Computed values

Formula & Space group & Functional & PBEsol-calculated μ_0M_s [T] \\
\hline
NiAs-type MnSb & P63/mmc & PBEsol & 0.91 \\